Calculated properties

| formula | system | functional | remark | result |
|---|---|---|---|---|
| rutile TiO2 | H–vacancy complex (H(i)–V(Ti)), in the q = -3 charge state | r2SCAN | such values missed their lab check, which had only other elements | Ti 2p initial-state CLS (binding-energy scale, perfect-crystal reference) of one atom at a distance of 3.7 Å from the defect centre -0.28 eV; Ti 2p initial-state CLS (binding-energy scale, perfect-crystal reference) of one atom at a distance of 4.0 Å from the defect centre -0.34 eV |
| tetragonal TiSrO3 | La atom occupying a Sr lattice site (La(Sr)), in the q = +1 charge state | r2SCAN | such values missed their lab check, which had only other elements | ΔEB(Ti 2p) relative to the perfect crystal (initial state, mean of 3 atoms 3.4 Å from the defect centre) -0.03 eV; ΔEB(Sr 3d) relative to the perfect crystal (initial state, mean of 6 atoms 3.9 Å from the defect centre) -0.07 eV |